First-principles data

Formula & Space group & Functional & net magnetic moment μ [μ_B/atom] \\
\hline
Ac2Ba2GeSe2S & Pmma, no. 51 & r2SCAN meta-GGA & 0.00 \\
MgLa2GeO6 & Fm-3m, no. 225 & r2SCAN meta-GGA & 0.00 \\